DFT results

Calculations on the gas-phase dissociation YCl2(NEtMe)⁻ → YCl2⁻ + NEtMe with ωB97M-V//ωB97X-D3(BJ) (remark: not checked against measurements) yield a dissociation energy at 0 K of 3.14 eV.